DFT results

Within the study of a defect in DD-RSH-CAM (with r2SCAN+rVV10's lattice and size correction), the F vacancy (V_F) in Ag3(BF4)Te (No. 198) is found to have a defect's donor level by DD-RSH-CAM, below the conduction-band bottom of 0.70 eV and a distance of the anion vacancy's deepest level from a band edge, by DD-RSH-CAM of 0.70 eV.
Na on Sr's site in double perovskite Sr2AlTaO6 (Fm-3m) was studied in the study of a defect in DD-RSH-CAM (with r2SCAN's lattice and size correction), where its defect's donor level by DD-RSH-CAM, below the conduction-band bottom equals 5.47 eV, its defect's acceptor level by DD-RSH-CAM, above the valence-band top equals 1.22 eV and its defect's deepest level by DD-RSH-CAM, from the nearer band edge equals 1.22 eV.
Within the study of a defect in DD-RSH-CAM (on r2SCAN's structures), the N vacancy (V_N) in Zn2SnSiN4 (No. 31) is found to have a defect's donor level by DD-RSH-CAM, below the conduction-band bottom of 0.04 eV and a distance of the anion vacancy's deepest level from a band edge, by DD-RSH-CAM of 0.46 eV.
The S vacancy (V_S) in CsRbPbS3 (No. 2) was studied in the study of a defect in DD-RSH-CAM (with r2SCAN's lattice and size correction), where its defect's donor level by DD-RSH-CAM, below the conduction-band bottom equals 2.37 eV and its distance of the S vacancy's deepest level from a band edge, by DD-RSH-CAM equals 1.41 eV.
A H interstitial defect (H_i) in AuPO3 (No. 15) was studied in the study of a defect in DD-RSH-CAM (with r2SCAN+rVV10's lattice and size correction), where its defect's donor level by DD-RSH-CAM, below the conduction-band bottom equals 2.34 eV, its defect's acceptor level by DD-RSH-CAM, above the valence-band top equals 1.77 eV, its defect's deepest level by DD-RSH-CAM, from the nearer band edge equals 1.77 eV and its formation energy of interstitial H⁺ at the valence-band top, from H2 gas, by DD-RSH-CAM equals -0.37 eV.
Within a hydrogen-like model (on r2SCAN+rVV10's band mass), N vacancy in InGa3N4 (I-42m) (remark: a hydrogen-like estimate) is found to have a defect's donor level by DD-RSH-CAM, below the conduction-band bottom of 0.02 eV.
A H interstitial defect (H_i) in AgCu2PS4 (No. 31) was studied in the study of a defect in DD-RSH-CAM (with r2SCAN's lattice and size correction), where its defect's donor level by DD-RSH-CAM, below the conduction-band bottom equals 1.45 eV, its defect's acceptor level by DD-RSH-CAM, above the valence-band top equals 1.62 eV, its defect's deepest level by DD-RSH-CAM, from the nearer band edge equals 1.45 eV and its formation energy of interstitial H⁺ at the valence-band top, from H2 gas, by DD-RSH-CAM equals 0.58 eV.
N vacancy in Zn2TiSnN4 (Pmn21) was studied in the study of a defect in DD-RSH-CAM (on r2SCAN's structures), where its defect's donor level by DD-RSH-CAM, below the conduction-band bottom equals 0.66 eV, its defect's acceptor level by DD-RSH-CAM, above the valence-band top equals 3.19 eV and its distance of the anion vacancy's deepest level from a band edge, by DD-RSH-CAM equals 0.66 eV.